Simulation summary

trigonal S3 Te1 Zn4 [No. 156]; HSE06@PBE; theoretical VBM–CBM gap: 1.1 eV
Co3PdSi4 [R3], at 16 GPa; PBEsol; theoretical VBM–CBM gap: 0.0 eV
rock-salt MgSe [No. 225], +1.5% uniaxial strain along [110], other dimensions held; r2SCAN; theoretical VBM–CBM gap: 2.3 eV; vs experiment: unstrained MgSe (zinc blende, F-43m): band gap = 4.05 eV (300 K)
monoclinic Pb4 Se1 Te5 Zn2 [No. 6]; HSE06@PBE; theoretical VBM–CBM gap: 0.9 eV